Calculated properties

O4 Ti3 (I4/mmm); r2SCAN; density: 4.97 g/cm³; energy above competing phases: 40 meV/atom; cohesive energy: 6.65 eV/atom; states at Fermi level: 0.30 per eV per atom
monoclinic KGdW; r²SCAN+U; volume: 13 Å³/atom
lanthanum stannate pyrochlore; HSE06; least vertical distance from the electrons' band to the next, near its edge, in HSE06, up to 5 eV: 1.83 eV
Ni1 O32 Se8 Te7 (P1); r2SCAN (remark: the magnetic order is undecided); magnetic moment: 0.0 μB/atom
S4 Sn3 (C2/m), neutral V<sub>S</sub> defect, S-rich; r²SCAN+rVV10; formation energy: 1.3 eV
ordered ZnGeSb<sub>0.5</sub>As<sub>1.5</sub> (C2); r²SCAN+rVV10; formation energy: -0.2 eV/atom
K1 O6 Sr1 Ta2 (P4/mmm); r²SCAN+rVV10; shear modulus: 118 GPa; Young's modulus: 299 GPa
PbSn2Ge (I-42d); r²SCAN+rVV10; volume: 33 Å³/atom
C3 Hf4 (C2/c); r2SCAN; volume: 14 Å³/atom
spinel cobalt ferrite; r²SCAN+U; bulk modulus: 183 GPa [experiment: bulk modulus 185.7 GPa]
O1 Zr6 (P-31m); r2SCAN; elongation of the equilibrium shape: 1; flatness of the equilibrium shape: 1.02; share of the equilibrium shape on its main form of face: 30 %; mean surface energy of the equilibrium shape: 1.79 J/m²; formation energy of a 5 nm particle: -0.572 eV per atom; sphericity of the equilibrium shape: 0.96
Li4Cu3Mn3Sn2O16 (Cm); r2SCAN; density: 5.20 g/cm³; energy above competing phases: 41 meV/atom; cohesive energy: 4.56 eV/atom; states at Fermi level: 0.12 per eV per atom